DFT results

At the r²SCAN level, La4BiO4I in Cmmm, #65 (temperature: 300) shows a lattice thermal conductivity along the c axis at 300 K (BTE, r2SCAN) of 4.79 W/mK.
At the r²SCAN level, Na6Ti7O14(0001) in R-3, #148 shows a surface energy σ of 0.81 J/m².